Calculated properties

Within HSE03, FrPtF6 (space group R-3m, no. 166) (+2% biaxial strain in the (0001) plane) (remark: doubtful: the cell isn't fully relaxed) is found to have a mean atomic volume of 21.1 Å³/atom. Pt2Si3 (space group P6_3/mmc, no. 194) was studied in HSE06, where its mean atomic volume equals 15.8 Å³/atom. Pt5Ag4 (space group I4/mmm, no. 139) was studied in HSE06, where its mean atomic volume equals 16.0 Å³/atom. Ta3W2V (space group P4/mmm) was studied in vdW-DF3-opt1, where its mean atomic volume equals 16.2 Å³/atom.